{"formula": "the reaction SiH3CH3* → CH3* + SiH3* on Si-terminated NbSi2(10-12) precovered with 3.9 N(CH3)2 per nm²", "case": "1.53 nm² cell", "xc": "r2SCAN+rVV10//rev-vdW-DF2", "remark": "the same calculation in rev-vdW-DF2 missed its lab check on clean surfaces' barriers; the surface itself rearranges; the layer rearranges into a higher form than its reference, and a lower one may exist", "E_a of the reverse step, with the products adsorbed apart as the reference [eV]": 2.20, "apparent activation energy relative to the gas-phase reactant [eV]": 1.64}
{"formula": "Si3H8* → SiH3SiHSiH3* + H* on Co/Si-terminated CoSi(100) with 1.9 EtCp/nm² preadsorbed", "case": "lateral cell area: 1.56 nm²", "xc": "rev-vdW-DF2", "remark": "this method missed its lab check on clean surfaces' barriers; the barrier may be too high, as the path starts above the reactants' lowest state", "E_a of the reverse step, with the products adsorbed apart as the reference [eV]": 0.95, "apparent activation energy relative to the gas-phase reactant [eV]": -2.37}
{"formula": "reaction Si3H8* → SiH3SiH2* + SiH3* on Si-terminated IrSi(011) (axes b < a < c) precovered with 2.5 CH2CHCH2 per nm²", "case": "lateral cell area: 1.57 nm²", "xc": "r2SCAN+rVV10//rev-vdW-DF2", "remark": "the same calculation in rev-vdW-DF2 missed its lab check on clean surfaces' barriers; the layer rearranges into a higher form than its reference, and a lower one may exist; the path may rise further; only an estimate, as no saddle converged; further bonds break past the saddle", "E_a of the reverse step, with the products adsorbed apart as the reference [eV]": 4.07, "apparent activation energy relative to the gas-phase reactant [eV]": 0.27}
{"formula": "reaction Al(CH3)3* → Al(CH3)2* + CH3* on Al-terminated Al3Ta(110) precovered with 3.6 N(CH3)2 per nm²", "case": "lateral cell area: 1.4 nm²", "xc": "rev-vdW-DF2", "remark": "this method missed its lab check on clean surfaces' barriers; the layer rearranges into a higher form than its reference, and a lower one may exist; the saddle has no imaginary mode on a rigid slab; the barrier may be too low, as DFT didn't follow the whole path; the saddle is mainly another motion than the bond's breaking", "E_a of the reverse step, with the products adsorbed apart as the reference [eV]": 1.04}
{"formula": "the reaction H2* → 2 H* on Ru(10-15) precovered with 1.8 chd per nm²", "case": "1.69 nm² cell, chd: 1,3-cyclohexadiene", "xc": "rev-vdW-DF2", "remark": "this method missed its lab check on clean surfaces' barriers", "E_a of the reverse step, with the products adsorbed apart as the reference [eV]": 0.74, "apparent activation energy relative to the gas-phase reactant [eV]": -0.54}
{"formula": "the reaction HI* → H* + I* on Ir(111) precovered with 13.6 F per nm²", "case": "1.03 nm² cell", "xc": "r2SCAN+rVV10//rev-vdW-DF2", "remark": "the same calculation in rev-vdW-DF2 missed its lab check on clean surfaces' barriers", "E_a of the reverse step, with the products adsorbed apart as the reference [eV]": 0.87}
{"formula": "the reaction Si2H6* → SiH3SiH2* + H* on Si-terminated NiSi2(111) precovered with 1.7 PF3 per nm²", "case": "1.15 nm² cell", "xc": "rev-vdW-DF2", "remark": "this method missed its lab check on clean surfaces' barriers; an adsorbed state may be short-lived", "E_a of the reverse step, with the products adsorbed apart as the reference [eV]": 1.39}
{"formula": "SiH2Cl2* dissociation to SiHCl2* and H* on the Ni/Si-terminated NiSi(111) surface at a preadsorbed Cl coverage of 6.9 nm⁻²", "case": "lateral cell area: 1.16 nm²", "xc": "RPBE//rev-vdW-DF2", "remark": "the layer rearranges into a higher form than its reference, and a lower one may exist", "E_a of the reverse step, with the products adsorbed apart as the reference [eV]": 0.45}
{"formula": "Si3H8* → SiH3SiH2SiH2* + H* step on Si-terminated TaSi2(10-12) at a N(CH3)2 precoverage of 3.9 nm⁻²", "case": "lateral cell area: 1.53 nm²", "xc": "r2SCAN+rVV10//rev-vdW-DF2", "remark": "the same calculation in rev-vdW-DF2 missed its lab check on clean surfaces' barriers; the surface itself rearranges; the layer rearranges into a higher form than its reference, and a lower one may exist; an adsorbed state may be short-lived", "E_a of the reverse step, with the products adsorbed apart as the reference [eV]": 0.87}
{"formula": "the reaction Si3H8* → SiH3SiH2SiH2* + H* on Ru/Si-terminated CsCl-type RuSi(110) precovered with 2.1 tmm per nm²", "case": "0.97 nm² cell, tmm: trimethylenemethane", "xc": "rev-vdW-DF2", "remark": "this method missed its lab check on clean surfaces' barriers; the surface itself rearranges; an adsorbate has partly split", "E_a of the reverse step, with the products adsorbed apart as the reference [eV]": 1.36}
{"formula": "the reaction SiH3CH3* → CH3* + SiH3* on Si-terminated C54-TiSi2(111) precovered with 17.6 Ti per nm²", "case": "1.36 nm² cell", "xc": "RPBE//rev-vdW-DF2", "remark": "the program warned about an electronic state; an adsorbed state may be short-lived; the barrier may be far too high, as the path may not begin at the reactant's lowest pose; the path may rise further; only an estimate, as no saddle converged; further bonds break past the saddle", "E_a of the reverse step, with the products adsorbed apart as the reference [eV]": 1.89}
{"formula": "reaction SiCl* → Cl* + Si* on Ni-terminated δ-Ni2Si(100) (axes b < a < c) precovered with 15.3 Si per nm²", "case": "lateral cell area: 1.05 nm²", "xc": "r2SCAN+rVV10//rev-vdW-DF2", "remark": "the same calculation in rev-vdW-DF2 missed its lab check on clean surfaces' barriers; the barrier may be too high, as the path starts above the reactants' lowest state", "E_a of the reverse step, with the products adsorbed apart as the reference [eV]": 1.20}
{"formula": "splitting of surface-bound SiH3Cl into adsorbed SiH3 and one chlorine adatom on the silicon-terminated (112) face of tetragonal WSi2 precovered with 12.9 oxygen atoms per square nanometer", "case": "lateral cell area: 1.24 nm²", "xc": "RPBE//rev-vdW-DF2", "remark": "the surface itself rearranges; may include a further rebuilding of the surface", "E_a of the reverse step, with the products adsorbed apart as the reference [eV]": 2.08, "apparent activation energy relative to the gas-phase reactant [eV]": 2.10}
{"formula": "the reaction HI* → H* + I* on Mo(110) precovered with 4.5 N(CH3)2 per nm²", "case": "1.12 nm² cell", "xc": "RPBE//rev-vdW-DF2", "remark": "the layer rearranges into a higher form than its reference, and a lower one may exist; the saddle is mainly another motion than the bond's breaking", "E_a of the reverse step, with the products adsorbed apart as the reference [eV]": 2.51}
{"formula": "SiH3CH3* → SiH2CH3* + H* on F-precovered, Si-terminated Mo3Si(110) (17.7 F/nm²)", "case": "lateral cell area: 1.35 nm²", "xc": "r2SCAN+rVV10//rev-vdW-DF2", "remark": "the same calculation in rev-vdW-DF2 missed its lab check on clean surfaces' barriers; the surface itself rearranges; the layer rearranges into a higher form than its reference, and a lower one may exist; an adsorbed state may be short-lived", "E_a of the reverse step, with the products adsorbed apart as the reference [eV]": 1.41}
{"formula": "splitting of surface-bound SiH2I2 into adsorbed SiH2I and one iodine adatom on the silicon-terminated (112) face of tetragonal MoSi2 precovered with 14.5 fluorine atoms per square nanometer", "case": "lateral cell area: 1.24 nm²", "xc": "RPBE//rev-vdW-DF2", "remark": "the surface itself rearranges; the layer rearranges into a higher form than its reference, and a lower one may exist; the layer has a lower arrangement that the search missed; may include a further rebuilding of the surface; only an estimate, as no saddle converged", "E_a of the reverse step, with the products adsorbed apart as the reference [eV]": 4.15}
{"formula": "dissociation of adsorbed O2 into 2 adsorbed O atoms on Rh(211) at an EtCp coverage of 1.7 nm⁻²", "case": "lateral cell area: 1.78 nm²", "xc": "optB88-vdW//rev-vdW-DF2", "remark": "the same calculation in rev-vdW-DF2 missed its lab check on clean surfaces' barriers", "E_a of the reverse step, with the products adsorbed apart as the reference [eV]": 2.82}